## triclinic RbS5SiTa (#2)
r²SCAN+rVV10 results
shear modulus: 16.2 GPa
Young's modulus E: 40.1 GPa
Poisson's ratio: 0.24
ρ: 3.91 g/cm^3
modulus of hydrostatic compression: 21.3 GPa
universal elastic anisotropy index: 2.8

## tetragonal AsCa4Ge (#123)
DFT-r2SCAN results
elastic modulus c11: 75.1 GPa
elastic modulus c12: 34.6 GPa
elastic modulus c13: 14.0 GPa
elastic modulus c33: 91.7 GPa
elastic modulus c44: 19.8 GPa
elastic modulus c66: 40.7 GPa

## rhombohedral S3Se4Y8Zn (#166)
DFT-r2SCAN results
shortest Y–S bond length: 2.77 Å
shortest Y–Zn bond length: 2.77 Å
shortest Y–Se bond length: 2.90 Å

## tetragonal GeLaMgSi (#141)
DFT-r2SCAN results
La 5d partial density of states at the Fermi level per eV per La atom: 0.30
La 4f partial density of states at the Fermi level per eV per La atom: 0.080
Ge 4s partial density of states at the Fermi level per eV per Ge atom: 0.016
Ge 4p partial density of states at the Fermi level per eV per Ge atom: 0.15
Si 3p partial density of states at the Fermi level per eV per Si atom: 0.16

## tetragonal Al8Cu4SiY (#139)
DFT-r2SCAN results
mean imaginary part of the interband dielectric function from 800 to 2500 nm: 33

## trigonal Al2Pd4Sc3 (#164)
DFT-r2SCAN results
mean atoms-in-molecules (AIM) basin volume for Sc: 10.9 Å3
mean atoms-in-molecules (AIM) basin volume for Pd: 23.1 Å3
mean atoms-in-molecules (AIM) basin volume for Al: 12.4 Å3

## tetragonal Br5Cs2SU (#107)
r²SCAN+U shifted to the HSE06 gap results
RI (long-wavelength limit): 1.88
electronic contribution to the dielectric constant: 3.53
589 nm refractive index: 1.96
birefringence Δn at long wavelengths: 0.111
birefringence at 589 nm: 0.147
V-number: 13

## monoclinic C4H7O3N (#7)
r²SCAN+rVV10 results
electron effective mass for density of states calculations: 3.4 m0
effective conduction band density of states (300 K): 1.5e+20 cm⁻³
energy separation between the two lowest conduction bands: 0.00 eV
m_h*: 14 m0
valence band DOS mass: 17 m0
effective valence band density of states (300 K): 1.8e+21 cm⁻³

## trigonal Cl6HgInK (#163)
r²SCAN+rVV10 results
theoretical energy gap: 3.35 eV

## tetragonal BaPdRhSb2 (#129)
DFT-r2SCAN results
lightness (L*): 70
a* value: 4
b* coordinate in CIELAB colour space: 17
CIE 1976 a,b chroma: 17

## tetragonal ordered Zr0.2Ti0.8Fe (#123)
DFT-r2SCAN results
occupation n_4d per Zr atom: 3.3
occupied Zr 4d band center relative to the Fermi level: -2.20 eV
occupation n_3d per Ti atom: 2.9
occupied Ti 3d band center relative to the Fermi level: -1.85 eV
occupation n_3d per Fe atom: 6.9
occupied Fe 3d band center relative to the Fermi level: -2.04 eV

## tetragonal Al2Se5 (#87)
r²SCAN+rVV10 results
elastic modulus c11: 63.2 GPa
elastic modulus c12: -4.3 GPa
elastic modulus c13: 16.6 GPa
elastic modulus c33: 107 GPa
elastic modulus c44: 24.1 GPa
elastic modulus c66: 22.3 GPa